First-principles data

According to r2SCAN+D3(BJ), Rb2CaMgSb2 in No. 115 has an enthalpy of formation of -0.87 eV/atom.
At the r²SCAN level, ScAu4In in No. 65 shows an enthalpy of formation of -0.54 eV/atom.
When YN (fcc, Fm-3m) is measured, the formation enthalpy is -71.5 kcal/mol (298 K). According to SevenNet-0 (machine-learned potential), YN in P63/mmc has an enthalpy of formation of -1.65 eV/atom.
At the LDA level, Hf4RhIn in No. 123 shows an enthalpy of formation of -0.42 eV/atom.
At the PET-OMAD-S (machine-learned potential) level, Ti2Ru3RhAl2 in No. 123 shows an enthalpy of formation of -0.85 eV/atom.
At the PET-OMAD-S (machine-learned potential) level, Y2In2AlN5 in No. 166 shows an enthalpy of formation of -0.86 eV/atom.
At the HSE06 level, MnPt2Ga in Fm-3m shows an enthalpy of formation of -0.76 eV/atom.
According to LDA, SrPdF6 in No. 225 (remark: doubtful: it includes the strain energy of another functional's geometry) has an enthalpy of formation of -2.44 eV/atom.
According to r²SCAN, Au2AgPdIn2 in C2 (remark: doubtful: the cells may differ in a second way, such as a distortion that only some of them made, so their differences needn't come from the stated change) has an enthalpy of formation of -0.21 eV/atom.
At the PET-OMat-S (machine-learned potential) level, In5P4Sb in No. 160 shows an enthalpy of formation of -0.17 eV/atom.
According to HSE06, NiZn2Al6 in No. 189 has an enthalpy of formation of -0.15 eV/atom.
At the SevenNet-0 (machine-learned potential) level, Sr3Ca3CoCu2Al3 in No. 8 shows an enthalpy of formation of -0.16 eV/atom.